{"compound": "C1 Ti2", "space_group": "Cmcm", "method": "SCAN", "remark": "doubtful: it includes the strain energy of another functional's geometry", "formation energy from the elements [eV atom⁻¹]": -0.71}
{"compound": "Bi2 La3 Lu3 O6", "space_group": "Cm", "method": "r2SCAN+D3(BJ)-ATM", "formation energy from the elements [eV atom⁻¹]": -3.00}
{"compound": "Bi2 O4 Sr3 Te2", "space_group": "R-3m", "method": "PBEsol", "remark": "doubtful: it includes the strain energy of another functional's geometry", "formation energy from the elements [eV atom⁻¹]": -1.67}
{"compound": "Al1 Mo2 Ti3", "space_group": "P4/mmm", "method": "HSE06", "formation energy from the elements [eV atom⁻¹]": -0.23}
{"compound": "As1 Ca2 K2 P1", "space_group": "P4mm", "method": "r2SCAN", "formation energy from the elements [eV atom⁻¹]": -1.00}
{"compound": "Ag3 Cu1", "space_group": "I4/mmm", "method": "PET-OMat-S (machine-learned potential)", "formation energy from the elements [eV atom⁻¹]": 0.07}
{"compound": "ordered Zn0.8Hg0.2O", "space_group": "I4/m", "method": "LAK", "formation energy from the elements [eV atom⁻¹]": -1.27}
{"compound": "Ge2 Hf1 Nb1 Ta1 Zr1", "space_group": "C2/c", "method": "SevenNet-l3i5 (machine-learned potential)", "formation energy from the elements [eV atom⁻¹]": -0.62}
{"compound": "Mo1 Se4 V1", "space_group": "P-6m2", "method": "r2SCAN", "remark": "doubtful: it includes the strain energy of another functional's geometry", "formation energy from the elements [eV atom⁻¹]": -0.79}
{"compound": "Cr1 Sn2", "space_group": "P6222", "method": "PBEsol", "remark": "not the ground state", "formation energy from the elements [eV atom⁻¹]": 0.35}
{"compound": "B5 C1 Zr6", "space_group": "P4/mmm", "method": "r2SCAN", "formation energy from the elements [eV atom⁻¹]": -0.54}
{"compound": "Ag1 Cu1 In2 Se4", "space_group": "I-4", "method": "r2SCAN+rVV10+SOC", "formation energy from the elements [eV atom⁻¹]": -0.51}
{"compound": "In2 La1 N5 Sc2", "space_group": "Imm2", "method": "mBEEF", "remark": "doubtful: it includes the strain energy of another functional's geometry", "formation energy from the elements [eV atom⁻¹]": -0.97}
{"compound": "Al1 Co6 P4", "space_group": "P-6m2", "method": "r2SCAN+rVV10", "formation energy from the elements [eV atom⁻¹]": -0.49}
{"compound": "Ru5Si", "space_group": "Cmmm", "method": "PBEsol", "formation energy from the elements [eV atom⁻¹]": -0.03}
{"compound": "Mg2 O3 Sr1", "space_group": "Immm", "method": "SevenNet-0 (machine-learned potential)", "formation energy from the elements [eV atom⁻¹]": -2.67}
{"compound": "ScTiCu4SiAl", "space_group": "P4/mmm", "method": "PBEsol", "formation energy from the elements [eV atom⁻¹]": -0.35}
{"compound": "Hf2ZrTa3Cu2", "space_group": "I4mm", "method": "BEEF-vdW", "formation energy from the elements [eV atom⁻¹]": 0.11}
{"compound": "Hg4 Mg1 Se1 Te4", "space_group": "R3m", "method": "N12", "formation energy from the elements [eV atom⁻¹]": -0.24}
{"compound": "O6 Pb1 Sn1 Sr2", "space_group": "P21/c", "method": "optB86b-vdW", "remark": "doubtful: it includes the strain energy of another functional's geometry", "formation energy from the elements [eV atom⁻¹]": -2.24}
{"compound": "Br1 Cl1 Ge3 S2", "space_group": "Cm", "method": "r2SCAN-L", "remark": "doubtful: it includes the strain energy of another functional's geometry", "formation energy from the elements [eV atom⁻¹]": -0.43}
{"compound": "Al1 As3 Ga3 Sb1", "space_group": "Amm2", "method": "r2SCAN", "formation energy from the elements [eV atom⁻¹]": -0.41}
{"compound": "B2 O3 S3 Sr1 Zr1", "space_group": "P1", "method": "MACE-MPA-0 (machine-learned potential)", "formation energy from the elements [eV atom⁻¹]": -2.04}
{"compound": "S5 Se1 Zn6", "space_group": "C2/m", "method": "PBEsol", "formation energy from the elements [eV atom⁻¹]": -0.53}